compound, system, functional, remark, result
"AlH(CH3)2(ads) → Al(CH3)2(ads) + H(ads) on Al-terminated RuAl(100), CO-precovered at 11.2 nm⁻²", 1.07 nm² cell, harmonic transition-state theory on RPBE//rev-vdW-DF2, "an adsorbed state may be short-lived; the surface itself rearranges; the layer rearranges into a higher form than its reference, and a lower one may exist; the reactant is unbound in this method, so this means little", "log10(k1/s⁻¹), forward step, T = 200 °C -27.1; log10(k1/s⁻¹), forward step, T = 300 °C -20.6; log10(k1/s⁻¹), forward step, T = 400 °C -16.1"
reaction Ru(cyclo[C(CH(CH3)2)CHCHC(CH2)CHCH])* → Ru* + cyclo[C(CH(CH3)2)CHCHC(CH2)CHCH]* on Ru(0001), -, harmonic transition-state theory on optB88-vdW//rev-vdW-DF2, "the same calculation in rev-vdW-DF2 missed its lab check on barriers; an adsorbate's ring lies on the surface, and has nearly left its metal", "log10(k1/s⁻¹), forward step, T = 200 °C 9.4; log10(k1/s⁻¹), forward step, T = 300 °C 10.0; log10(k1/s⁻¹), forward step, T = 400 °C 10.4"
reaction TiBr4* + H* → TiBr3* + HBr* on Al-terminated γ-TiAl(110) precovered with 8.8 H per nm², 1.37 nm² cell, harmonic transition-state theory on RPBE//rev-vdW-DF2, "the layer rearranges into a higher form than its reference, and a lower one may exist; the path's real top is probably higher; only an estimate, as no saddle converged; may be too fast, as any rise to the separated fragments isn't counted", log10 of the forward reaction rate per site in s⁻¹ at unit coverages and 200 °C -11.4; log10 of the forward reaction rate per site in s⁻¹ at unit coverages and 300 °C -7.0; log10 of the forward reaction rate per site in s⁻¹ at unit coverages and 400 °C -3.8
Ir(cod)* + O* ⟶ Ir(cyclo[CH2CH2CHCHCH2CHCHCH])* + OH* over iridium(100), "cod: 1,5-cyclooctadiene", harmonic transition-state theory on rev-vdW-DF2, this method missed its lab check on barriers, "log10 of the forward reaction rate per site in s⁻¹ at unit coverages and 200 °C 3.1; log10 of the forward reaction rate per site in s⁻¹ at unit coverages and 300 °C 4.8; log10 of the forward reaction rate per site in s⁻¹ at unit coverages and 400 °C 6.0; log10 of the reverse rate constant in s⁻¹ at 300 °C, per site at unit coverages 4.0"
reaction Rh(hfac)(CO)2* + H* → Rh(CO)2* + Hhfac* on Rh(111) precovered with 7.6 H per nm², "1.57 nm² cell, Hhfac: hexafluoroacetylacetone (enol), hfac: hexafluoroacetylacetonate", harmonic transition-state theory on r2SCAN+rVV10//rev-vdW-DF2, "the same calculation in rev-vdW-DF2 missed its lab check on clean surfaces' barriers; the barrier may be too low, as DFT didn't follow the whole path; DFT didn't follow the whole path; the slab's lower magnetic state isn't used; may be too fast, as any rise to the separated fragments isn't counted", log10 of the forward reaction rate per site in s⁻¹ at unit coverages and 200 °C -0.3; log10 of the forward reaction rate per site in s⁻¹ at unit coverages and 300 °C 2.2; log10 of the forward reaction rate per site in s⁻¹ at unit coverages and 400 °C 3.9
reaction Co(Me-amd)2* → Co(CH3NC(CH3)NCH2)(Me-amd)* + H* on Co/Si-terminated CoSi(100) precovered with 3.8 I per nm², "1.56 nm² cell, Me-amd: N,N'-dimethylacetamidinate", harmonic transition-state theory on optB88-vdW//rev-vdW-DF2, "the same calculation in rev-vdW-DF2 missed its lab check on clean surfaces' barriers; the barrier may be far too high, as the path may not begin at the reactant's lowest pose; the search may have missed a lower arrangement of the layer; may be too fast, as any rise to the separated fragments isn't counted", "log10(k1/s⁻¹), forward step, T = 200 °C -8.3; log10(k1/s⁻¹), forward step, T = 300 °C -4.4; log10(k1/s⁻¹), forward step, T = 400 °C -1.7"
dissociation step *Hf(HI)(NH)I3 → *Hf(NH)I3 + *HI on the (100) facet of HfN terminated by both Hf and N, -, harmonic transition-state theory on RPBE//rev-vdW-DF2, freeing the products takes more than this barrier; a reactant or product has no intact minimum, "log10(k1/s⁻¹), forward step, T = 200 °C 12.2; log10(k1/s⁻¹), forward step, T = 300 °C 12.3; log10(k1/s⁻¹), forward step, T = 400 °C 12.3"
the reaction AlH3* + CuI* → AlH3I* + Cu* on Al/Cu-terminated θ-CuAl2(101), -, harmonic transition-state theory on RPBE//rev-vdW-DF2, further bonds break past the saddle, "log10 of the forward reaction rate per site in s⁻¹ at unit coverages and 200 °C 9.0; log10 of the forward reaction rate per site in s⁻¹ at unit coverages and 300 °C 9.6; log10 of the forward reaction rate per site in s⁻¹ at unit coverages and 400 °C 10.0; log10 of the reverse rate constant in s⁻¹ at 300 °C, per site at unit coverages 10.9"